Computed values

| crystal | symmetry | case | theory | remark | result |
|---|---|---|---|---|---|
| V_O + 2F near the interface of a-Al2O3 on bixbyite In2O3(001) | - | in the amorphous Al2O3, 0.1 Å away from interface 1 | r2SCAN | one site in one model; a nearby site is lower; a lower state of another sort isn't counted; a lower structure may be missing; not checked against measurements | binding energy (positive if bound) relative to 2 free F atoms (Fermi level at the VBM of bixbyite In2O3) 6.05 eV; binding energy (positive if bound) relative to 2 free F atoms (Fermi level at mid-gap of bixbyite In2O3) 7.72 eV; binding energy (positive if bound) relative to 2 free F atoms (Fermi level at the CBM of bixbyite In2O3) 9.39 eV |
| 3C-SiC | F-43m | S-for-C substitution | r2SCAN with HSE06 band edges | - | double donor level (2+/+) above Ev 2.01 eV; double donor level (2+/+) below Ec 0.22 eV |
| Ir(111), with a quarter layer of O in fcc hollows (2×2) | - | C atom (in C9H15Pt; bonded to 2 H and C, and to Ir of the surface) of the adsorbed product of the step Pt(MeCp)Me3 → C9H15Pt* + H* (Pt(MeCp)Me3 dissociates at a C-H bond of the ring's methyl), coverage 0.98 per nm² | PBEsol ΔSCF on r2SCAN+rVV10 geometries | its lab check passed, but had no case like this; the product may have lower forms | C 1s core-level binding energy (CLBE, Fermi-level reference, aligned to one measured peak) 283.70 eV |
| LiF(100) | - | ligand transfer F* + AlCl(CH3)2 → CH3* + AlFCl(CH3), which hands CH3 to a top Li atom (originally bonded to 5 F), 1.18 nm² cell | HSE06-D3(BJ)//r2SCAN+rVV10 | r2SCAN+rVV10 missed its lab check on barriers; a higher saddle may lie on the way; a lower path may exist | reaction barrier with respect to the adsorbed reactant 2.10 eV; TS energy relative to separated reactants 0.44 eV; backward barrier from the adsorbed product state 0.65 eV; Ea,overall (largest rise from any state to a later one, incl. desorption) 3.24 eV |
| amorphous SiO2 with 4.1 OH per nm² | - | full inhibitor layer of dichlorodimethylsilane (bound by SiMe2Cl2 + H* → SiC2H6Cl* + HCl), 1.45 nm² cell, 2.8 molecules per nm² | r2SCAN+rVV10 | one patch of a glass that a learned potential made; the slab has a lower form; this layer may not form | diameter of the largest gap after removing the most weakly bound molecule 5.5 Å; projected vdW area of the molecules per unit surface area, overlaps counted once 0.78; diameter of the largest gap in the layer 2.3 Å; mean h_top of the molecules, measured from the surface 3.1 Å |
| Si(100)-(2×1), with one H on each dimer atom | - | band of the Mo-Cl stretch of Cl bonded to Mo (mixed with the skeletal bend at Mo bonded to Cl, two O and Si; one mode per cell) at the reacting site after the step Si-H* + MoO2Cl2 → Si-MoO2Cl* + HCl, 1.2 nm² cell | r2SCAN+rVV10 | not checked against measurements; this method's intensities are noisy on Si and Ge, and weak ones by twofold or more; the product may have lower forms | per-cell infrared absorption intensity for light polarized normal to the surface 12 km/mol |
| gas-phase dissociative ionization e⁻ + FeCpH(CO) → FeH(CO)⁺ + Cp + 2 e⁻ | - | - | ωB97M-V//ωB97X-D3(BJ) | not checked against measurements | reaction threshold energy from thermochemistry at 0 K 10.78 eV |
| InGaZnO4 | P2/m | defect pair of a Sn-for-In substitution and the O vacancy, cation-ordered cell, In site with 6 O neighbours (mean In–O 2.19 Å), O site with 1 Ga + 3 In neighbours (mean 2.15 Å), total moment 0 μB at q = +3 and 1 μB at q = +2, metastable configuration at q = +2 | DD-r2SCAN | one charge is never the lowest (negative U); the pair isn't bound at some charges; one vibration describes it poorly; such values missed their lab check | Huang-Rhys parameter for charge state +3, from the relaxed geometry of charge state +2 53; effective vibrational quantum ħΩ at charge +3 along the generalized coordinate Q between charge states +3 and +2 21 meV; effective vibrational quantum ħΩ at charge +2 along the generalized coordinate Q between charge states +3 and +2 19 meV; free-to-bound emission linewidth at 0 K (hole capture in charge state +2) 0.40 eV |
| an isolated pair of neutral Ar and Se atoms | - | lowest electronic state found, spin-unrestricted | scalar-relativistic r2SCAN | - | expectation value of S² at a separation of 1.1 Å 0.00; expectation value of S² at a separation of 1.2 Å 0.00; expectation value of S² at a separation of 1.3 Å 0.00; expectation value of S² at a separation of 1.4 Å 0.00; expectation value of S² at a separation of 1.5 Å 0.00; expectation value of S² at a separation of 1.6 Å 0.00 |
| ScNi | Pm-3m | - | RPBE | not checked against measurements | ρ₀λ product (constant mean free path approximation) 7.46 ×10⁻¹⁶ Ω m² |
| AlN | - | defect pair of a Be-for-Al substitution and the Al vacancy, μ_tot(q = +1) = 1 μB, μ_tot(q = 0) = 0 μB, q = 0 in a metastable atomic configuration | DD-r2SCAN + one-dimensional multiphonon theory with HSE06 coupling | the same atoms are lower as another defect; from an extrapolated curve; depends on where the coupling is taken; such values missed their lab check badly, and real capture can be far faster | direct MPE hole capture cross section at 300 K (initial charge 0) 3.6e-20 cm² |
| the aqueous oxidation of the Si-Si bond of SiH(GeH3)2-SiH3 (a cluster model of SiGe) by H2O2 | - | 3 further explicit waters, etchant at 1 mol/L, one-step oxidation | ωB97M-V/C-PCM//B3LYP-D4 | this method missed its lab check | activation free energy at 25 °C (largest rise from the reactants or any earlier minimum) 145.3 kJ mol⁻¹; log10 k (Eyring, per bond, k in s⁻¹, 25 °C, 1 M etchant) -12.7 |
| WSi2 | I4/mmm | stacking fault on (110), with a shift of 1/4[1-11], under 3% tensile strain along the plane's normal, counting the work against that constant stress | PBEsol on r2SCAN geometries | the same calculation in r2SCAN missed its lab check | planar fault energy 518 mJ/m² |
| Si₂Ge≡Si• centre near the HfO2/SiO2/Si0.5Ge0.5(001) interface, Si0.5Ge0.5 pseudomorphically strained to Si | - | 0.6 Å into the Si0.5Ge0.5 from interface 4, the lower (001) face of Si0.5Ge0.5 against SiO2, total charge 0, reaction: Si• + H2 → Si-H + H | HISS | one path at one site in one model; the released atom ends up bonded, not free; the products have a lower arrangement; the same calculation in HSE06 missed its lab check | final-state energy, EFS, with the bare neutral dangling bond and H2 in the gas phase as the energy zero 0.59 eV |
| non-crystalline Si2N2O with functional groups at areal densities of 1.7 nm⁻² (NH2), 3.4 nm⁻² (OH) and 3.4 nm⁻² (NH) | - | etch step (*NH)2(*O)Si(OH) + HCl(g) → (*NH)(*O)SiCl(OH) + *NH2 (HCl breaking the Si-N back bond), at the Si atom initially bonded to two O (1.62, 1.66 Å) and two N (1.70, 1.73 Å), 1.73 Å bond cleaved, 1.18 nm² surface cell | r2SCAN+rVV10 | one patch of a glass that a learned potential made; one site of one small amorphous model; the surface is metastable, as it has a lower form | vacuum-referenced highest occupied eigenvalue of the slab prior to the step -5.58 eV; LUMO level of the slab before the etch step (E_vac = 0) -1.15 eV |
| LiNbO3 | R3c | LiNbO3 structure, under uniaxial tensile stress along [2-1-10] | r2SCAN | this method missed its lab check | ideal tensile strength σ_ideal at the first Cauchy stress maximum 10.4 GPa; σ_ideal/E 0.059 |
| tantalum replacing one molybdenum atom 1.2 Å beneath the silicon-terminated (10-11) face of hexagonal MoSi2 | - | - | rev-vdW-DF2 | this method missed its lab check on pure metals | substitutional energy of Ta at the Mo site (μ_Ta and μ_Mo from the pure solids) 0.16 eV; segregation energy ΔE_seg referenced to a like site 4.6 Å beneath the surface (negative values favour this site) 0.08 eV |
| gaseous Te(CF3)2 | - | name: bis(trifluoromethyl)tellurium | r2SCAN-D4//ωB97X-D3(BJ) | not checked against measurements | vertical ionization potential 9.45 eV; adiabatic IP 9.16 eV; E(neutral) − E(anion) with both at the neutral equilibrium geometry 0.37 eV; EA (adiabatic) 1.33 eV; VDE (anion) 2.98 eV |
| 5-atom Bi cluster on the bare m-HfO2(-111) surface | - | minimum-energy configuration found, non-reacted with the surface | r2SCAN+rVV10 | this method missed its lab check | average adatom–adatom binding energy per atom of the cluster, isolated-adatom reference (positive = attractive) 1.21 eV; E_(N−1) + E1 − EN (adsorbed clusters and isolated adatom) 0.77 eV; Eb/n relative to isolated gas-phase atoms (positive = bound) 2.17 eV; fragmentation energy into adsorbed clusters of 3 and 2 atoms 0.90 eV |
| the gas-phase dissociation InMe2(SiH3) → InMe(SiH3) + CH3 | - | - | PBE0-D3(BJ)//ωB97X-D3(BJ) | not checked against measurements | bond dissociation energy at 0 K 2.56 eV |
| gas-phase dissociative electron attachment e⁻ + WO2(OH)(OtBu) → WO2(OH) + OtBu⁻ | - | - | r2SCAN-D4//ωB97X-D3(BJ) | not checked against measurements | reaction threshold energy from thermochemistry at 0 K 3.09 eV |
| H-passivated Al0.25Ga0.75N(0001), except at the reaction site | - | reaction NH2* + H* → NH3(g) (recombinative desorption) at two neighbouring top atoms (Ga-NH2 and Ga-H), three out of four top-layer atoms carry H, 1.04 nm² simulation cell | ωB97M-V//r2SCAN+rVV10 | not checked against measurements; one random arrangement of the alloy; the surface rearranged as it relaxed | ΔE to the non-interacting products (reaction energy) 3.15 eV; reaction energy ΔE before by-product desorption, products adsorbed 1.16 eV; desorption energy E_des (gaseous product) 1.99 eV |
| B20 RuSi | - | Ni interstitial | DD-RSH-CAM | - | distance between Ni and its nearest neighbor Si in the +1 charge state 2.06 Å; distance between Ni and its nearest neighbor Si in the 0 charge state 2.06 Å; distance between Ni and its nearest neighbor Si in the -2 charge state 2.03 Å |
| added Sb atom in a-Si3N4 | - | in charge state 0, mean value across supercells | r2SCAN | a learned potential made the glass; a saddle is unconfirmed | Bader charge of Sb at the migration saddle point 0.59 e; net spin moment at the transition state of migration 1 μ_B; nearest-neighbor distance of Sb at the transition state of migration 2.10 Å; strain energy of the glass at the transition state of migration 7.01 eV |
| the reaction vtms* → Si(CH3)2(CHCH2)* + CH3* on Cu(111) | - | vtms: vinyltrimethylsilane, SiC5H12 | optB88-vdW//rev-vdW-DF2 | not checked against measurements | reaction energy relative to isolated adsorbed species, without coadsorbate interactions 0.47 eV |
| diamond (C) | - | substitutional Pb atom, atoms exchanged with reservoirs of the pure elements | HSE06 | not checked against measurements | energy of formation for net charge +1 with the electron chemical potential at the VBM 16.86 eV |
| clean GaN(10-10) surface | - | surface Ga atom (bonded to 3 N, and to C of the adsorbate; 0.2 Å above the adsorbate-free surface's top heavy atom) beside reacted SiMe3Cl (split into C2H6ClSi (on Ga and N) and CH3 (on Ga)), surface coverage 1.01 nm⁻² | HSE06 ΔSCF on r2SCAN+rVV10 geometries | its lab check passed, but had no case like this; other products may be lower | ΔEB(Ga 2p3/2) relative to the substrate line 0.41 eV |
| reaction of adsorbed Al(CH3CH(CH2)CH3)3 with adsorbed RhCl3 to give adsorbed Al(CH3CH(CH2)CH3)3Cl and RhCl2 on the Al/Rh-terminated (110) surface of RhAl | - | - | rev-vdW-DF2 | this method puts whole depositions too far uphill | reaction energy relative to isolated adsorbed species, without coadsorbate interactions -0.55 eV |
| amorphous In-Ga-Zn oxide (In:Ga:Zn = 1:3:2) | - | O atom (bonded to 1 In and 2 Ga; 4.00 Å from the defect) at interstitial H (charge -1; as H on metal; nearest metals In at 1.7 Å, Zn at 1.9 Å, Ga at 2.3 Å, Ga at 2.9 Å and In at 3.3 Å) | HSE06 on r2SCAN geometries | such values missed their lab check; a learned potential made the glass; usually not the lowest form at this charge | ¹⁷O quadrupolar coupling constant C_Q 4.98 MHz |
| wet-etch step in which aqueous OH⁻ breaks the Si-H bond of SiGe (modeled as the cluster Si(GeH3)2F-H) | - | associative attack at 1 molar etchant, with 3 more water molecules included explicitly | ωB97M-V/C-PCM//B3LYP-D4 | this method missed its lab check; the change with temperature is unreliable | log10 k (Eyring, per bond, k in s⁻¹, 80 °C, 1 M etchant) 4.2 |
| gas-phase dissociative electron attachment e⁻ + AcOEt → CH3C(O)OCH2⁻ + CH3 | - | parent molecule: ethyl acetate | B2GP-PLYP-D3(BJ)//ωB97X-D3(BJ) | not checked against measurements | reaction threshold energy from thermochemistry at 0 K 3.25 eV |
| removal of one fluorine atom from an isolated NbOF3 molecule to leave NbOF2 | - | - | CCSD(T)//ωB97X-D3(BJ) | not checked against measurements; some of this molecule's thresholds have a large triples correction | bond dissociation energy at 0 K 6.22 eV |